[DFT-r2SCAN] the CsCl-type NiAl(110) / about 10 Å of melt-quenched W2N / CsCl-type NiAl(110) junction, the lowest in energy of 3 small samples, listed from the bottom up, close-packed rows parallel (remark: a learned potential made the glass; the film has reacted with the leads): mean net Bader charge on interlayer W = 0.65 e, mean net Bader charge on interlayer N = -1.59 e